Calculated properties

Calculations on Mg<sub>4</sub>PrLa in P4/nmm, No. 129 with r2SCAN yield a formation energy from the elements of -0.13 eV/atom. Calculations on a (2-1-12)-oriented surface of TaTi<sub>2</sub>AgS<sub>6</sub> in P-31m, No. 162 with r2SCAN+rVV10 yield a γ<sub>surf</sub> of 0.46 J/m2. With r2SCAN, we obtain for ThFe2Si2 in I4/mmm (no spin) a density of 8.54 g/cc, a cohesive energy per atom of 5.43 eV/atom and a DOS(E<sub>F</sub>) of 0.65 per eV per atom. With r2SCAN+rVV10, we obtain for Be<sub>4</sub>YCsN<sub>4</sub> in P4/nbm, No. 125 a formation energy from the elements of -1.25 eV/atom. Calculations on AcTe in Pm-3m with PBE yield a density of 8.73 g/cc, an E<sub>compound</sub> − E<sub>competing</sub> phases of 99 meV atom⁻¹, a cohesive energy per atom of 4.44 eV/atom and a DOS(E<sub>F</sub>) of 0.81 per eV per atom. With r2SCAN, we obtain for HfO2: monoclinic HfO2 with 1 O and 2 Ta added, and 2 Hf removed, in charge state +1, structure d567ca an energy referenced to the starting point of -0.07 eV. Calculations on 35% AlAs-alloyed GaAs:Be (N_Be = 10^19 cm⁻³, T<sub>growth</sub> = 875 °C, anion share = 0.6) with HSE (33% exact exchange) defect energies in mass action yield a dopant chemical potential relative to saturation of -0.354 eV. With r2SCAN, we obtain for Y2Co2I in Cmmm a magnetic moment per atom of 0.00 μB/atom.